Relaxed structures from a DFT study of S on N's site at the threading edge (a-type) dislocation in GaN (P63mc)

They can include metastable forms and reference structures, such as a clean host or a free molecule. Learned potentials proposed many of the starting structures, and made any amorphous part.

The defect in the dipole's cell (Ga340N339S, charge +1), relaxed in r2SCAN:
680
Lattice="27.1075 0 -0.0001 1.6682 27.6389 -0.0003 0 0 10.3674" pbc="T T T"
Ga 16.29 0.154 0.003
Ga 19.629 0.189 0.005
Ga 12.917 0.294 0.003
Ga 23.047 0.374 0.004
Ga 9.514 0.511 0.001
Ga 26.444 0.547 0.002
Ga 2.731 0.712 0
Ga 6.105 0.755 0.003
Ga 14.675 2.92 -0.001
Ga 17.966 2.883 0
Ga 4.361 3.504 0.003
Ga 11.791 8.573 0
Ga 19.521 11.135 0
Ga 22.587 11.247 0.001
Ga 21.018 13.916 0.001
Ga 25.434 17.19 0.006
Ga 1.37 17.353 0.001
Ga 15.214 19.767 0.005
Ga 12.219 19.983 0.003
Ga 9.144 20.123 0.001
Ga 26.91 20.071 0.004
Ga 2.897 20.169 0.001
Ga 6.025 20.188 0
Ga 17.59 22.332 0.017
Ga 14.221 22.607 0
Ga 10.932 22.805 0
Ga 25.123 22.776 0.009
Ga 4.456 22.932 0
Ga 7.687 22.913 0
Ga 28.33 22.862 0.003
Ga 19.623 25.021 0.02
Ga 16.178 25.153 0.01
Ga 23.147 25.316 0.018
Ga 12.765 25.384 0.004
Ga 26.537 25.477 0.004
Ga 2.773 25.604 0.001
Ga 9.396 25.589 0.002
Ga 6.091 25.666 0
Ga 22.421 16.724 0.108
Ga 20.397 19.892 0.148
Ga 23.973 20.062 0.103
Ga 22.036 22.687 0.115
N 9.948 5.88 1.943
N 5.521 6.604 1.942
N 14.877 8.438 1.946
N 17.99 8.377 1.945
N 21.114 8.417 1.945
N 11.796 8.586 1.947
N 24.215 8.553 1.943
N 8.76 8.757 1.941
N 27.25 8.775 1.936
N 3.029 9.103 1.892
N 5.982 9.321 1.863
N 16.462 11.178 1.937
N 19.525 11.157 1.938
N 13.433 11.332 1.94
N 22.576 11.274 1.939
N 10.436 11.534 1.938
N 25.572 11.51 1.939
N 1.427 11.772 1.923
N 7.538 11.875 1.915
N 4.429 11.965 1.905
N 17.987 13.901 1.925
N 21.022 13.968 1.929
N 14.987 14.065 1.932
N 12.011 14.301 1.937
N 23.989 14.256 1.94
N 26.978 14.483 1.936
N 9.053 14.555 1.931
N 2.896 14.657 1.928
N 5.99 14.672 1.927
N 19.488 16.591 1.89
N 16.52 16.76 1.92
N 13.578 17.058 1.937
N 25.413 17.207 1.941
N 10.593 17.278 1.938
N 1.351 17.371 1.941
N 4.445 17.436 1.938
N 7.539 17.405 1.938
N 18.039 19.411 1.868
N 15.218 19.792 1.937
N 12.218 19.998 1.943
N 9.141 20.131 1.945
N 26.854 20.069 1.945
N 2.877 20.169 1.947
N 6.018 20.191 1.945
N 21.842 22.52 1.924
N 16.294 0.125 1.972
N 19.629 0.153 1.971
N 12.923 0.26 1.969
N 23.04 0.329 1.964
N 9.515 0.473 1.966
N 26.439 0.505 1.962
N 2.727 0.68 1.968
N 6.108 0.733 1.976
N 14.677 2.901 1.963
N 17.965 2.863 1.962
N 21.269 2.917 1.961
N 11.341 3.042 1.965
N 24.63 3.066 1.959
N 0.911 3.247 1.963
N 7.917 3.288 1.961
N 4.364 3.473 1.98
N 16.377 5.621 1.955
N 19.596 5.618 1.954
N 13.167 5.709 1.955
N 22.838 5.699 1.954
N 26.114 5.861 1.954
N 2.305 6.092 1.959
N 22.399 16.99 1.994
N 20.644 19.783 2.023
N 23.783 19.933 1.991
N 17.587 22.313 1.981
N 14.212 22.596 1.96
N 25.071 22.704 1.954
N 10.928 22.794 1.957
N 28.314 22.839 1.955
N 4.449 22.919 1.955
N 7.683 22.903 1.956
N 19.631 24.98 1.99
N 16.186 25.115 1.979
N 23.121 25.246 1.973
N 12.766 25.355 1.966
N 26.522 25.426 1.961
N 2.765 25.575 1.961
N 6.088 25.646 1.964
N 9.399 25.568 1.965
Ga 16.314 1.984 2.594
Ga 19.623 2.01 2.593
Ga 12.981 2.104 2.596
Ga 22.984 2.164 2.593
Ga 9.609 2.29 2.607
Ga 26.366 2.337 2.594
Ga 2.678 2.531 2.596
Ga 6.107 2.605 2.607
Ga 14.75 4.747 2.594
Ga 17.983 4.709 2.592
Ga 21.234 4.761 2.591
Ga 11.528 4.876 2.6
Ga 24.52 4.9 2.589
Ga 0.728 5.08 2.586
Ga 4.14 5.342 2.591
Ga 13.29 7.55 2.596
Ga 16.415 7.46 2.593
Ga 19.563 7.456 2.592
Ga 22.708 7.535 2.592
Ga 10.206 7.708 2.604
Ga 25.818 7.687 2.591
Ga 1.738 7.891 2.587
Ga 7.126 7.976 2.62
Ga 4.57 8.252 2.551
Ga 17.986 10.205 2.592
Ga 21.082 10.245 2.593
Ga 14.904 10.27 2.592
Ga 11.87 10.427 2.592
Ga 24.146 10.386 2.592
Ga 8.86 10.633 2.585
Ga 27.149 10.612 2.586
Ga 2.992 10.899 2.576
Ga 5.959 11.054 2.565
Ga 16.445 12.994 2.589
Ga 19.518 12.97 2.591
Ga 22.58 13.095 2.593
Ga 13.43 13.165 2.588
Ga 25.561 13.348 2.591
Ga 10.448 13.384 2.584
Ga 1.437 13.588 2.585
Ga 7.496 13.673 2.586
Ga 4.446 13.752 2.583
Ga 17.961 15.695 2.583
Ga 21.023 15.762 2.609
Ga 14.964 15.885 2.585
Ga 12.013 16.145 2.586
Ga 23.996 16.091 2.609
Ga 26.989 16.309 2.591
Ga 9.033 16.375 2.589
Ga 2.916 16.468 2.589
Ga 5.986 16.486 2.588
Ga 19.461 18.342 2.552
Ga 16.528 18.565 2.579
Ga 13.643 18.899 2.592
Ga 22.271 18.903 2.571
Ga 25.374 19.028 2.607
Ga 10.64 19.108 2.591
Ga 1.342 19.195 2.594
Ga 7.564 19.231 2.59
Ga 4.455 19.26 2.59
Ga 18.895 20.981 2.636
Ga 15.752 21.566 2.591
Ga 12.501 21.813 2.587
Ga 23.462 21.764 2.587
Ga 26.73 21.898 2.589
Ga 2.848 22 2.59
Ga 6.06 22.021 2.589
Ga 9.272 21.959 2.588
Ga 17.854 24.16 2.604
Ga 21.434 24.251 2.586
Ga 14.404 24.418 2.595
Ga 24.877 24.526 2.589
Ga 11.03 24.627 2.592
Ga 7.724 24.74 2.591
Ga 28.235 24.671 2.59
Ga 4.441 24.756 2.59
Ga 19.631 26.871 2.596
Ga 16.245 26.971 2.596
Ga 23.044 27.073 2.593
Ga 12.842 27.187 2.597
Ga 26.451 27.255 2.593
Ga 2.733 27.414 2.592
Ga 9.428 27.414 2.596
Ga 6.093 27.497 2.593
Ga 8.453 4.955 2.714
N 17.985 4.717 4.548
N 14.751 4.755 4.548
N 21.233 4.774 4.546
N 11.516 4.894 4.548
N 24.512 4.916 4.544
N 0.711 5.092 4.545
N 8.291 5.088 4.534
N 13.29 7.541 4.539
N 16.415 7.457 4.539
N 19.562 7.456 4.538
N 22.702 7.534 4.536
N 10.214 7.691 4.536
N 25.802 7.677 4.53
N 1.705 7.868 4.518
N 7.138 7.872 4.535
N 4.533 8.23 4.462
N 17.986 10.199 4.532
N 21.086 10.239 4.533
N 14.897 10.257 4.532
N 11.862 10.407 4.532
N 24.152 10.372 4.531
N 8.85 10.595 4.53
N 27.151 10.594 4.526
N 2.989 10.887 4.5
N 5.951 11.05 4.475
N 16.436 12.98 4.524
N 19.525 12.963 4.526
N 13.417 13.145 4.527
N 22.597 13.081 4.529
N 25.571 13.333 4.532
N 10.432 13.358 4.529
N 1.445 13.576 4.521
N 4.446 13.74 4.51
N 7.481 13.655 4.515
N 17.961 15.679 4.508
N 21.051 15.748 4.522
N 14.956 15.868 4.519
N 12.004 16.123 4.53
N 23.997 16.079 4.539
N 26.992 16.298 4.534
N 9.022 16.358 4.528
N 2.919 16.458 4.526
N 5.981 16.475 4.525
N 19.478 18.314 4.459
N 16.536 18.547 4.498
N 13.656 18.879 4.533
N 22.292 18.867 4.527
N 25.363 19.022 4.541
N 10.644 19.095 4.536
N 1.336 19.19 4.539
N 7.564 19.224 4.536
N 4.452 19.256 4.536
N 23.486 21.748 4.535
N 26.721 21.897 4.547
N 2.843 22.005 4.546
N 6.06 22.026 4.546
N 9.278 21.963 4.548
N 16.315 2.001 4.558
N 19.626 2.027 4.556
N 12.979 2.13 4.557
N 22.982 2.19 4.551
N 9.592 2.334 4.564
N 26.361 2.366 4.553
N 2.678 2.561 4.565
N 6.113 2.636 4.577
N 4.111 5.346 4.56
N 18.994 21.039 4.56
N 15.797 21.573 4.561
N 12.517 21.816 4.552
N 17.863 24.178 4.58
N 21.431 24.307 4.554
N 14.413 24.44 4.562
N 24.872 24.546 4.555
N 11.033 24.647 4.557
N 28.23 24.689 4.552
N 4.441 24.772 4.553
N 7.724 24.755 4.554
N 19.634 26.886 4.57
N 16.246 26.996 4.564
N 23.042 27.106 4.556
N 12.84 27.218 4.56
N 26.447 27.284 4.554
N 2.733 27.441 4.557
N 9.427 27.442 4.563
N 6.094 27.519 4.561
Ga 5.961 9.294 5.132
Ga 22.404 16.961 5.13
Ga 20.621 19.678 5.142
Ga 23.776 19.922 5.137
Ga 16.29 0.153 5.187
Ga 19.629 0.186 5.188
Ga 12.918 0.293 5.187
Ga 23.045 0.368 5.188
Ga 9.514 0.511 5.185
Ga 26.441 0.541 5.185
Ga 2.729 0.711 5.184
Ga 6.104 0.755 5.186
Ga 14.676 2.921 5.183
Ga 17.967 2.882 5.183
Ga 21.272 2.943 5.182
Ga 11.337 3.069 5.178
Ga 24.628 3.096 5.181
Ga 0.907 3.277 5.181
Ga 7.918 3.353 5.178
Ga 4.36 3.503 5.187
Ga 16.378 5.627 5.181
Ga 19.596 5.626 5.18
Ga 13.166 5.712 5.178
Ga 22.836 5.709 5.178
Ga 9.914 5.876 5.165
Ga 26.105 5.869 5.173
Ga 2.28 6.103 5.17
Ga 5.474 6.673 5.176
Ga 14.872 8.429 5.183
Ga 17.988 8.371 5.182
Ga 21.114 8.41 5.182
Ga 24.214 8.54 5.181
Ga 11.792 8.573 5.184
Ga 8.737 8.72 5.181
Ga 27.244 8.754 5.178
Ga 3.03 9.081 5.156
Ga 19.525 11.143 5.183
Ga 16.452 11.163 5.183
Ga 13.42 11.313 5.181
Ga 22.586 11.255 5.184
Ga 10.419 11.506 5.177
Ga 25.585 11.485 5.179
Ga 1.44 11.752 5.173
Ga 7.515 11.845 5.171
Ga 4.434 11.942 5.166
Ga 17.979 13.884 5.181
Ga 21.033 13.945 5.188
Ga 14.97 14.044 5.179
Ga 24.006 14.225 5.186
Ga 11.992 14.274 5.178
Ga 9.033 14.53 5.179
Ga 26.998 14.461 5.181
Ga 2.909 14.639 5.177
Ga 5.985 14.655 5.175
Ga 19.483 16.587 5.18
Ga 16.513 16.739 5.173
Ga 13.566 17.031 5.18
Ga 25.431 17.186 5.196
Ga 10.581 17.255 5.182
Ga 1.365 17.355 5.184
Ga 4.449 17.425 5.181
Ga 7.534 17.391 5.181
Ga 18.072 19.381 5.173
Ga 15.24 19.768 5.184
Ga 12.229 19.982 5.186
Ga 9.146 20.123 5.184
Ga 26.859 20.064 5.193
Ga 2.881 20.167 5.184
Ga 6.021 20.187 5.183
Ga 17.612 22.32 5.194
Ga 14.225 22.606 5.185
Ga 25.083 22.729 5.195
Ga 10.933 22.804 5.184
Ga 4.452 22.929 5.183
Ga 7.686 22.912 5.183
Ga 28.316 22.855 5.185
Ga 19.621 25.02 5.203
Ga 16.18 25.15 5.194
Ga 23.14 25.3 5.198
Ga 12.765 25.383 5.188
Ga 26.527 25.461 5.187
Ga 2.769 25.601 5.184
Ga 9.396 25.589 5.185
Ga 6.09 25.665 5.184
Ga 21.986 22.658 5.321
N 5.981 9.321 7.047
N 23.04 0.33 7.148
N 26.439 0.505 7.145
N 14.677 2.901 7.147
N 17.965 2.863 7.145
N 21.269 2.917 7.145
N 11.341 3.042 7.148
N 24.63 3.067 7.143
N 0.911 3.247 7.147
N 7.917 3.288 7.144
N 16.377 5.621 7.138
N 19.596 5.618 7.138
N 13.168 5.709 7.138
N 22.838 5.699 7.138
N 9.948 5.879 7.127
N 26.114 5.862 7.138
N 2.305 6.092 7.143
N 5.521 6.604 7.126
N 14.877 8.438 7.13
N 17.99 8.377 7.129
N 21.114 8.417 7.129
N 11.796 8.586 7.13
N 24.214 8.554 7.127
N 8.76 8.757 7.125
N 27.25 8.776 7.119
N 3.029 9.103 7.075
N 16.462 11.179 7.121
N 19.525 11.159 7.12
N 13.433 11.332 7.123
N 22.575 11.276 7.123
N 10.436 11.534 7.122
N 25.571 11.512 7.121
N 1.427 11.773 7.107
N 7.538 11.875 7.098
N 4.429 11.965 7.089
N 17.987 13.905 7.109
N 21.023 13.975 7.116
N 14.986 14.064 7.115
N 12.011 14.301 7.121
N 23.987 14.261 7.129
N 26.979 14.486 7.12
N 9.053 14.555 7.115
N 2.896 14.657 7.111
N 5.99 14.672 7.111
N 19.487 16.606 7.094
N 16.52 16.756 7.098
N 22.402 16.995 7.074
N 13.579 17.058 7.122
N 25.412 17.213 7.138
N 10.593 17.278 7.122
N 1.35 17.37 7.124
N 4.444 17.436 7.121
N 7.539 17.405 7.121
N 18.044 19.409 7.084
N 15.217 19.793 7.116
N 20.642 19.758 7.055
N 23.793 19.939 7.073
N 12.218 19.999 7.125
N 9.141 20.132 7.128
N 26.853 20.071 7.134
N 2.877 20.17 7.129
N 6.018 20.191 7.128
N 21.833 22.512 7.142
N 14.216 22.594 7.145
N 25.071 22.703 7.139
N 10.929 22.794 7.141
N 28.315 22.84 7.137
N 4.449 22.919 7.138
N 7.683 22.903 7.139
N 26.522 25.426 7.143
N 2.766 25.575 7.144
N 6.089 25.646 7.147
N 9.4 25.568 7.149
N 16.294 0.125 7.156
N 19.629 0.153 7.155
N 12.923 0.26 7.153
N 9.515 0.473 7.15
N 2.728 0.681 7.152
N 6.108 0.732 7.16
N 4.364 3.473 7.164
N 17.599 22.313 7.163
N 19.633 24.981 7.174
N 16.188 25.114 7.163
N 23.122 25.248 7.154
N 12.767 25.354 7.15
Ga 22.274 18.895 7.446
Ga 4.57 8.252 7.734
Ga 5.959 11.054 7.748
Ga 16.522 18.559 7.749
Ga 23.474 21.742 7.748
Ga 16.314 1.985 7.777
Ga 19.623 2.01 7.777
Ga 12.982 2.104 7.779
Ga 22.984 2.164 7.776
Ga 9.609 2.289 7.79
Ga 26.367 2.337 7.777
Ga 2.678 2.532 7.78
Ga 6.107 2.605 7.79
Ga 14.75 4.747 7.777
Ga 17.983 4.709 7.776
Ga 21.234 4.761 7.774
Ga 11.528 4.876 7.783
Ga 24.52 4.9 7.773
Ga 0.728 5.08 7.77
Ga 4.14 5.342 7.774
Ga 16.415 7.46 7.776
Ga 19.563 7.457 7.776
Ga 22.708 7.536 7.775
Ga 13.29 7.55 7.779
Ga 10.207 7.708 7.788
Ga 25.818 7.688 7.775
Ga 1.738 7.891 7.77
Ga 7.126 7.976 7.803
Ga 17.987 10.206 7.774
Ga 21.081 10.246 7.775
Ga 14.905 10.27 7.776
Ga 11.87 10.427 7.776
Ga 24.146 10.387 7.774
Ga 8.86 10.633 7.768
Ga 27.148 10.613 7.768
Ga 2.992 10.899 7.76
Ga 16.445 12.996 7.772
Ga 19.518 12.974 7.771
Ga 22.58 13.096 7.776
Ga 13.43 13.165 7.771
Ga 10.448 13.384 7.768
Ga 25.561 13.35 7.768
Ga 1.437 13.589 7.769
Ga 7.496 13.673 7.769
Ga 4.446 13.752 7.766
Ga 17.961 15.699 7.769
Ga 21.047 15.781 7.757
Ga 14.965 15.884 7.767
Ga 12.013 16.145 7.77
Ga 23.973 16.105 7.762
Ga 26.987 16.311 7.777
Ga 9.033 16.375 7.772
Ga 2.916 16.468 7.772
Ga 5.986 16.486 7.771
Ga 19.484 18.365 7.754
Ga 13.643 18.901 7.773
Ga 25.354 19.048 7.77
Ga 10.64 19.109 7.774
Ga 1.342 19.195 7.771
Ga 7.564 19.231 7.773
Ga 4.454 19.261 7.772
Ga 18.936 20.988 7.761
Ga 15.761 21.562 7.771
Ga 12.503 21.813 7.77
Ga 26.732 21.9 7.769
Ga 2.849 22 7.771
Ga 6.061 22.021 7.772
Ga 9.273 21.959 7.772
Ga 17.858 24.16 7.786
Ga 21.442 24.258 7.772
Ga 14.406 24.417 7.778
Ga 24.876 24.527 7.766
Ga 11.031 24.627 7.775
Ga 7.724 24.74 7.774
Ga 28.236 24.672 7.772
Ga 4.442 24.756 7.773
Ga 19.632 26.871 7.78
Ga 16.246 26.97 7.779
Ga 23.045 27.074 7.774
Ga 12.842 27.186 7.781
Ga 26.451 27.255 7.775
Ga 2.734 27.414 7.775
Ga 9.428 27.414 7.779
Ga 6.093 27.497 7.776
Ga 8.453 4.955 7.897
N 4.534 8.23 9.646
N 16.315 2.001 9.741
N 19.625 2.029 9.739
N 12.979 2.13 9.74
N 22.983 2.194 9.734
N 9.592 2.335 9.747
N 26.363 2.37 9.736
N 2.679 2.562 9.748
N 17.984 4.718 9.731
N 14.751 4.755 9.732
N 21.233 4.775 9.73
N 11.516 4.894 9.732
N 24.512 4.917 9.727
N 0.712 5.093 9.729
N 8.291 5.088 9.717
N 4.112 5.346 9.743
N 13.29 7.54 9.723
N 16.414 7.456 9.722
N 19.561 7.456 9.722
N 22.702 7.533 9.719
N 10.214 7.691 9.72
N 25.803 7.677 9.713
N 1.707 7.867 9.702
N 7.139 7.872 9.718
N 17.983 10.194 9.715
N 21.085 10.236 9.716
N 14.897 10.257 9.716
N 11.861 10.406 9.715
N 24.154 10.369 9.714
N 8.85 10.594 9.713
N 27.156 10.589 9.708
N 2.99 10.887 9.684
N 5.952 11.049 9.658
N 16.435 12.982 9.708
N 19.513 12.951 9.706
N 13.414 13.142 9.71
N 22.596 13.074 9.713
N 25.587 13.317 9.711
N 10.431 13.358 9.713
N 1.448 13.576 9.704
N 4.448 13.739 9.693
N 7.481 13.654 9.698
N 17.962 15.686 9.693
N 21.035 15.719 9.692
N 14.949 15.86 9.702
N 12 16.121 9.714
N 24.011 16.051 9.716
N 26.994 16.299 9.718
N 9.021 16.358 9.711
N 2.922 16.456 9.71
N 5.983 16.474 9.709
N 19.479 18.365 9.677
N 16.481 18.524 9.667
N 13.639 18.879 9.715
S 22.261 18.893 9.709
N 25.399 19.042 9.725
N 10.638 19.094 9.719
N 1.363 19.185 9.717
N 7.565 19.223 9.719
N 4.461 19.255 9.718
N 18.959 21.053 9.727
N 15.793 21.568 9.745
N 12.515 21.817 9.735
N 23.548 21.78 9.714
N 26.74 21.905 9.73
N 2.851 22.006 9.729
N 6.063 22.026 9.729
N 9.278 21.963 9.731
N 21.442 24.324 9.735
N 14.413 24.44 9.746
N 11.033 24.648 9.741
N 24.883 24.575 9.734
N 28.235 24.695 9.736
N 4.443 24.774 9.736
N 7.725 24.756 9.737
N 16.245 26.998 9.747
N 23.044 27.116 9.738
N 12.84 27.218 9.744
N 26.452 27.295 9.736
N 2.735 27.444 9.74
N 9.427 27.442 9.747
N 6.095 27.52 9.744
N 6.113 2.637 9.76
N 17.861 24.181 9.764
N 19.634 26.887 9.754
Ga 9.914 5.876 10.348
Ga 3.03 9.081 10.34
Ga 5.962 9.294 10.316
Ga 4.435 11.942 10.35
Ga 19.485 16.61 10.348
Ga 17.993 19.361 10.323
Ga 21.271 2.943 10.366
Ga 11.337 3.07 10.361
Ga 24.629 3.097 10.365
Ga 0.908 3.279 10.365
Ga 7.918 3.353 10.362
Ga 16.377 5.626 10.365
Ga 19.595 5.626 10.364
Ga 13.165 5.711 10.362
Ga 22.836 5.708 10.361
Ga 26.106 5.869 10.357
Ga 2.281 6.103 10.354
Ga 5.475 6.672 10.359
Ga 14.872 8.429 10.366
Ga 17.987 8.369 10.366
Ga 21.113 8.407 10.366
Ga 24.215 8.537 10.365
Ga 8.737 8.72 10.364
Ga 27.246 8.751 10.362
Ga 16.452 11.164 10.366
Ga 13.418 11.312 10.365
Ga 10.419 11.505 10.36
Ga 25.591 11.474 10.363
Ga 1.441 11.751 10.356
Ga 7.515 11.845 10.355
Ga 17.978 13.887 10.365
Ga 14.966 14.039 10.364
Ga 24.027 14.187 10.366
Ga 11.99 14.273 10.361
Ga 9.032 14.529 10.362
Ga 27.003 14.46 10.365
Ga 2.912 14.638 10.361
Ga 5.986 14.655 10.359
Ga 16.503 16.725 10.362
Ga 13.562 17.03 10.362
Ga 10.579 17.255 10.366
Ga 4.451 17.425 10.364
Ga 7.534 17.391 10.365
